r²SCAN predicts that an O vacancy (charge +1; the missing O was bonded to 3 In and 1 Ga; nearest metals In at 1.5 Å, In at 2.1 Å, In at 2.4 Å, Ga at 2.8 Å and In at 3.6 Å) in amorphous InGaZnO$_4$ cooled from the melt at 270 K/ps (remark: not checked against measurements; a learned potential made the glass; this form is never the stable one in HSE06) has a standard deviation of the whole ESR pattern from In, Ga and H hyperfine splittings of 235.3 mT, a standard deviation of the whole ESR pattern from In, Ga and H hyperfine splittings (without the nucleus that adds most) of 118.0 mT and a participation ratio of the spin (as a share of a cell of about 170 atoms) of 0.049.